Calculated properties

Formula & Symmetry & Method & Atomic volume [A^3/atom] \\
\hline
Sr$_{2}$GaTe$_{4}$ & P2$_{1}$/m & DFT (r2SCAN) & 34.2 \\
KRb2Tl3I6 & C2/m, monoclinic & DFT (r2SCAN) & 46.4 \\